Q: What does r2SCAN meta-GGA give for Hg4K3RbSb4Te10Se2 (Pm)?
A: The density ρ is 5.33 g cm⁻³, the formation energy ΔE_cp relative to the most competing phases is 17 meV per atom and the cohesive energy per atom is 2.29 eV/atom.

Task: estimate the r2SCAN+rVV10 result for InCsSb2As2 (C2).
Answer: density ρ 4.99 g cm⁻³ and cohesive energy per atom 2.87 eV/atom